AlWO4 in P-421m, (001) surface
functional: r²SCAN+U
surface energy: 1.87 J/m²

Rh2(SO4)3 in R-3
functional: DFT (r2SCAN)
shear modulus: 43 GPa
Young's modulus: 108 GPa

LaO(NO3) (lanthanum oxynitrate) in P-62c
functional: hybrid DFT (HSE06)
calculated band gap: 3.24 eV

Mg2Ir5AlB2 in P4/mbm, (311) surface plane
functional: DFT (r2SCAN)
work function: 4.72 eV

Be2GeSiN4 in Pmn2_1
functional: DFT (r2SCAN)
net moment: 0.00 μB per atom

LaAcB4C2 in R-3m
functional: DFT (r2SCAN)
volume: 13.5 Å³ per atom

V19Te16 in Pm
functional: r²SCAN+rVV10
density: 6.42 g/cm³
energy above competing phases: 37 meV/atom
cohesive energy: 4.37 eV/atom

CuAsSe in Pbcn, neutral vacancy on the Se sublattice (VSe), Se-rich
functional: DFT (r2SCAN)
defect formation energy: 1.90 eV

Zn2Al2Se5 in C2, As replacing Se (AsSe)
functional: the study of a defect (r²SCAN, along one configuration coordinate)
defect's Huang-Rhys factor: 19.9
room-temperature width of the acceptor's emission band: 0.40 eV

HfAl2 in I4_1/amd
functional: DFT (r2SCAN)
net moment: 0.00 μB per atom

Sr16Mn8O29 in P1, (1-10) surface plane
functional: r²SCAN+U
adsorption energy of H2O on a metal or metalloid ion: -1.41 eV
adsorption energy of CO on a metal or metalloid ion: -0.31 eV
adsorption energy of CO on a metal or metalloid ion less that of H2O: 1.10 eV

Pt2Si3 in P21/c
functional: DFT (r2SCAN)
net moment: 0.00 μB per atom

KSnP in P6_3mc
functional: DFT (r2SCAN)
shear modulus: 17 GPa
Young's modulus: 43 GPa

Cd2Al4S7 in Cmm2
functional: G₀W₀@r²SCAN (with r²SCAN's spin-orbit coupling added)
calculated least direct gap by G0W0 with spin-orbit coupling: 3.22 eV
calculated excess of the least direct gap over the band gap by G0W0 with spin-orbit coupling: 0.00 eV

Ca2FeAlO5 (tetracalcium aluminoferrite) in P2_1/m
functional: r²SCAN+U
density: 3.77 g/cm³
energy above competing phases: 15 meV/atom
lab value: Ca2FeAlO5 (Ima2): density 3.77 g/cm³

Mg3ZnO4 in Cm
functional: DFT (r2SCAN)
density: 3.56 g/cm³
energy above competing phases: 82 meV/atom
cohesive energy: 4.80 eV/atom

Ni2ZnGe3 in P-4m2, (113) surface plane, nonmagnetic calculation
functional: DFT (r2SCAN)
surface energy: 1.16 J/m²

Y2PtSn6 in Cmmm, elements: metals
functional: DFT (r2SCAN)
energy of the cheapest swap of two unlike atoms: 1.87 eV

Ti9Ni2Ru18B8 in P4/mbm, neutral vacancy on the Ti sublattice (VTi)
functional: DFT (r2SCAN)
change of the net moment by a vacancy: -0.40 μB

Hf4ZnPb2C2 in R3m, (0001) surface plane
functional: DFT (r2SCAN)
surface energy: 0.10 J/m²

PbLa3Sb4S12 in P1
functional: r²SCAN+rVV10
net moment: 0.00 μB per atom

Mg2ZnN2 in Ibca
functional: DFT (r2SCAN)
shear modulus: 80 GPa
Young's modulus: 200 GPa

SnNb8O21 in P2/c, (100) surface, another cut
functional: DFT (r2SCAN)
surface energy: 0.94 J/m²

Au2HfAl in Fm-3m
functional: DFT-PBEsol
volume: 17.5 Å³ per atom

Hf2Cr2C3 in C2/m
functional: DFT (r2SCAN)
energy of formation: -0.56 eV per atom

BaSb2Te4 in C2/m
functional: r²SCAN+rVV10
volume: 38.4 Å³ per atom

Ti4Ru3 in R-3, (11-20) surface plane
functional: DFT (r2SCAN)
surface energy: 2.53 J/m²

PdInSb in F-43m
functional: DFT (r2SCAN)
volume: 22.6 Å³ per atom

ReOs3Ir3 in P6_3/m, element: H
functional: the filling of voids (a learned potential's choice of filling)
H atoms taken up per formula unit: 6

PtCu2Ag5 in P4/mmm
functional: DFT (r2SCAN)
density: 11.48 g/cm³
energy above competing phases: 106 meV/atom
cohesive energy: 3.43 eV/atom
states at Fermi level: 0.23 per eV per atom

TiSn2O6 in Pbcn
functional: r²SCAN+rVV10
bulk modulus: 214 GPa

HfTi2Ir5 in Amm2
functional: DFT (r2SCAN)
energy of formation: -0.91 eV per atom